First-principles data

* Sc$_{5}$Ge$_{2}$Te$_{2}$ in Cmce, neutral Sc vacancy defect (Vac$_\text{Sc}$) (14-fold site), vs. pure elements, 36 atoms/cell: DFT-r2SCAN energy of formation 1.41 eV